According to GGA-PBEsol, BaYNO (P4/mmm) has a calculated bandgap energy of 0.00 eV.
At the LDA level, anhydrite (CaSO4) (Cmcm) (+1.6% uniaxial strain along [100]) shows a calculated bandgap energy of 6.00 eV.